DFT results

## Ga4Al3P7 (Imm2), neutral Al vacancy (site 2 of 2), 28-atom cell
r2SCAN results
mean radial displacement of the defect's first coordination shell (positive outward): -0.044 Å
maximum atomic displacement in the host lattice: 0.068 Å

## Au₄V (Fmmm), neutral vacant gold site (Va_Au) (next to 12 Au), cell size N_atoms = 30
r2SCAN results
mean radial displacement of the defect's first coordination shell (positive outward): -0.035 Å
maximum atomic displacement in the host lattice: 0.060 Å

## HfTa5W6 (C2/m), neutral Ta-on-W antisite (14-fold site), 24-atom cell
r2SCAN results
mean radial displacement of the defect's first coordination shell (positive outward): 0.008 Å
maximum atomic displacement in the host lattice: 0.040 Å

## ordered Sc₀.₅Al₀.₅N (P2/m), neutral vacant nitrogen site (Va_N) (site 3 of 4), cell size N_atoms = 24
r2SCAN results
mean radial displacement of the defect's first coordination shell (positive outward): 0.048 Å
maximum atomic displacement in the host lattice: 0.094 Å

## As₇B₃Ga₄ (Cm), neutral vacant gallium site (Va_Ga) (site 1 of 4), cell size N_atoms = 42
r2SCAN results
mean radial displacement of the defect's first coordination shell (positive outward): -0.296 Å
maximum atomic displacement in the host lattice: 0.309 Å

## MoN₃Ta₂ (P-6m2), neutral vacant molybdenum site (Va_Mo), cell size N_atoms = 24
r2SCAN results
mean radial displacement of the defect's first coordination shell (positive outward): 0.050 Å
maximum atomic displacement in the host lattice: 0.101 Å

## BiNbO4 (I41/a), neutral Nb vacancy, 24-atom cell
r2SCAN results
mean radial displacement of the defect's first coordination shell (positive outward): 0.765 Å
maximum atomic displacement in the host lattice: 0.933 Å

## Heusler Au₂InZr (Fm-3m), neutral vacant indium site (Va_In), cell size N_atoms = 32
r2SCAN results
mean radial displacement of the defect's first coordination shell (positive outward): -0.327 Å
maximum atomic displacement in the host lattice: 0.327 Å

## SnGeSi2O8 (P2), neutral Si vacancy (site 2 of 2), 24-atom cell
HSE06 results
mean radial displacement of the defect's first coordination shell (positive outward): 0.116 Å
maximum atomic displacement in the host lattice: 0.237 Å

## ordered Ga₀.₆₂₅Al₀.₃₇₅Se₀.₅S₀.₅ (P3m1), neutral aluminum-on-gallium antisite defect (Al_Ga) (site 2 of 5), cell size N_atoms = 48
r2SCAN+D3(BJ) results
mean radial displacement of the defect's first coordination shell (positive outward): 0.001 Å
maximum atomic displacement in the host lattice: 0.057 Å

## NaSrTa2O6 (Cmmm), neutral O vacancy (site 2 of 3), 30-atom cell
r2SCAN results
mean radial displacement of the defect's first coordination shell (positive outward): -0.052 Å
maximum atomic displacement in the host lattice: 0.173 Å

## GdKTe₂ (R-3m), neutral vacant gadolinium site (Va_Gd), cell size N_atoms = 28
PBEsol results
mean radial displacement of the defect's first coordination shell (positive outward): 0.004 Å
maximum atomic displacement in the host lattice: 0.076 Å

## InNb₁₂Sb₃ (Pmmm), neutral vacant niobium site (Va_Nb) (site 3 of 5), cell size N_atoms = 32
r2SCAN results
mean radial displacement of the defect's first coordination shell (positive outward): 0.010 Å
maximum atomic displacement in the host lattice: 0.079 Å

## AuAl (P4/nmm), neutral Au vacancy, 32-atom cell
r2SCAN results
mean radial displacement of the defect's first coordination shell (positive outward): -0.124 Å
maximum atomic displacement in the host lattice: 0.171 Å

## Al₅N₆Sc (P3m1), neutral vacant aluminum site (Va_Al) (site 3 of 5), cell size N_atoms = 48
HSE06 results
mean radial displacement of the defect's first coordination shell (positive outward): 0.225 Å
maximum atomic displacement in the host lattice: 0.235 Å

## ordered Sc₀.₃₇₅Ga₀.₃₇₅Al₀.₂₅N (P-4), neutral vacant nitrogen site (Va_N) (next to 1 Al, 2 Ga and 1 Sc), cell size N_atoms = 32
r2SCAN results
mean radial displacement of the defect's first coordination shell (positive outward): -0.037 Å
maximum atomic displacement in the host lattice: 0.139 Å